| formula | space group | case | functional | remark | result |
|---|---|---|---|---|---|
| CsTl2WBr8 | P2/m | - | r2SCAN meta-GGA | - | TCW 1.6 K |
| Ti4MnFe | P4/mmm | - | r2SCAN + SOC | - | orbital contribution to the Fe magnetic moment with spins oriented along the c axis 0.027 μ_B; orbital contribution to the Fe magnetic moment with spins oriented along the a axis 0.028 μ_B |
| Sc2IrSi | No. 38 | - | r2SCAN meta-GGA | - | iridium electric field gradient (Vzz) -21.1 ×10²¹ V/m²; iridium electric field gradient (EFG) asymmetry parameter 0.76; unsigned quadrupole coupling constant (QCC) of Ir 417 MHz; highest Ir NQR frequency 228 MHz; silicon electric field gradient (Vzz) 0.35 ×10²¹ V/m²; silicon electric field gradient (EFG) asymmetry parameter 0.38 |
| Ca2SbS | No. 166 | - | r2SCAN+rVV10 | - | VLT (10 nm film) 74 % |
| monoclinic hafnium(IV) oxide | - | Si dopant on a Hf site | r2SCAN with HSE06 band edges | further charges may be stable | E(+4/+2) - E_VBM 0.46 eV; E_CBM - E(+4/+2) 5.22 eV |
| Sr5As4 | No. 64 | - | r2SCAN + SOC | The undoped crystal's own electrons and holes change the coefficient by 10 μV/K or more up to 10¹⁸ per cm³ at 600 K and up to 10¹⁹ at 900 K, and the second set's often at heavier doping and lower temperature too. Those values hang on the gap, and on giving electrons and holes the same relaxation time. r2SCAN usually makes a gap too narrow. HSE06 gives these bands a gap of 1.03 eV | intrinsic σ/τ at 300 K 1e-05 ×10¹⁸ per Ω m s |
| AgAu2F12 | P-1 | 197Au Mössbauer spectrum | r2SCAN+rVV10 | - | ΔEQ(Au) -1.07 mm/s; gold electric field gradient (Vzz) -9.75 ×10²¹ V/m²; gold electric field gradient (EFG) asymmetry parameter 0.48 |
| V6FeAl | No. 200 | - | r2SCAN meta-GGA | - | Curie temperature 119 K; spin wave stiffness D 1840 meV Å²; magnetic exchange stiffness (Aex) 4.6 pJ/m |
| PdP2O6(010) [Pmna] covered by CdSnAs2(110) [I-42d] | - | - | r2SCAN+rVV10 | - | interfacial work of separation 0.92 J/m^2; minimum distance across the interface d_min 2.24 Å; interfacial dipole energy -1.43 eV |
| B24Fe64Ta12 amorphous alloy | - | - | r2SCAN meta-GGA | a learned potential made the glass; the density missed its lab check | Young's modulus (Y) 150.131 GPa; mean coordination by solid-angle shells 11.940; mean bond length by solid-angle shells 2.492 Å |
| Y4MgMn3O12 | No. 2 | - | r2SCAN + SOC | - | magnetic anisotropy constant K 0.22 MJ/m³; magneto-crystalline anisotropy energy E_MCA 0.10 meV per magnetic atom; magnetic anisotropy field HK 0.98 T; magnetic hardness parameter 0.92; upper limit of the energy product 66 kJ/m³ |
| ZnMn2SnO6 | No. 146 | - | r2SCAN+U | - | rms displacement of O along c at 298 K 0.081 Å; r.m.s. amplitude of thermal vibration of O transverse to the c-axis at T = 298 K 0.074 Å |
| La5Au | No. 8 | - | r2SCAN meta-GGA | - | gold electric field gradient (Vzz) 15.0 ×10²¹ V/m²; gold electric field gradient (EFG) asymmetry parameter 0.79; unsigned quadrupole coupling constant (QCC) of Au 198 MHz; highest Au NQR frequency 109 MHz |
| Rb2MgCrF6 | No. 139 | - | HSE06 hybrid DFT | - | calculated direct gap Eg^dir 4.47 eV |
| Ti2O(PO4)2 | No. 2 | O vacancy, lattice site 2i, frac. coords [0.13, 0.78, 0.98] | r2SCAN with HSE06 band edges | - | ZPL position for hole capture by a center of charge 0 2.67 eV; relaxation energy for hole capture in charge state 0 1.64 eV; emission peak energy for radiative hole capture in charge state 0 1.03 eV |
| ordered TiPtCuIn0.5Al0.5 | No. 115 | - | r2SCAN meta-GGA | - | platinum electric field gradient (Vzz) 7.82 ×10²¹ V/m²; platinum electric field gradient (EFG) asymmetry parameter 0.38 |
| CsAuCl4 | C2/c | electrons | r2SCAN + SOC | - | (S²σ/τ)_max at T = 600 K 17 ×10¹⁰ W/(m K² s); (S²σ/τ)_max at T = 900 K 16 ×10¹⁰ W/(m K² s) |
| BaAu2Si | No. 122 | - | r2SCAN meta-GGA | - | gold electric field gradient (Vzz) -43.5 ×10²¹ V/m²; gold electric field gradient (EFG) asymmetry parameter 0.61 |
| Lu2O3 (lutetium sesquioxide) | No. 167 | free holes | HSE06 + SOC | - | (S²σ/τ)_max at T = 300 K 33 ×10¹⁰ W/(m K² s); (S²σ/τ)_max at T = 600 K 38 ×10¹⁰ W/(m K² s); (S²σ/τ)_max at T = 900 K 37 ×10¹⁰ W/(m K² s) |
| FeRh2Cu | No. 225 | - | r2SCAN + SOC | - | magnetic anisotropy constant K 0.50 MJ/m³; magneto-crystalline anisotropy energy E_MCA 0.16 meV per magnetic atom |
| Cs2OsI2Cl4 | No. 139 | - | r2SCAN+rVV10 | - | mean Bader atomic volume of cesium 37.1 Å^3; mean Bader atomic volume of osmium 15.1 Å^3; mean Bader atomic volume of iodine 43.4 Å^3; mean Bader atomic volume of chlorine 29.8 Å^3 |
| Ti2AuSn | No. 139 | - | r2SCAN meta-GGA | - | unsigned quadrupole coupling constant (QCC) of Au 350 MHz; highest Au NQR frequency 175 MHz |
| IrTeI | P21/m | 193Ir Mössbauer spectrum | r2SCAN+rVV10 | - | ΔEQ(Ir) 1.04 mm/s; iridium electric field gradient (Vzz) 6.11 ×10²¹ V/m²; iridium electric field gradient (EFG) asymmetry parameter 0.80 |
| TaNi5Pt6 | No. 65 | - | r2SCAN + SOC | - | magnetic anisotropy constant K 1.43 MJ/m³; magneto-crystalline anisotropy energy E_MCA 0.29 meV per magnetic atom; magnetic anisotropy field HK 11 T; magnetic hardness parameter 4.10; upper limit of the energy product 21 kJ/m³ |